RPBE ΔSCF on r2SCAN+rVV10 geometries predicts that a C atom (bonded to H and 2 C, and to W of the surface; one of 4 alike) of intact adsorbed MgCp2 on pristine W(110) (adsorbed at an areal density of 0.88/nm²) (remark: its lab check passed, but had no case like this; partly dissociated, with a bond stretched by over 18%) has a core-level C 1s binding energy (from the Fermi level, calibrated to one measured line) of 283.81 eV.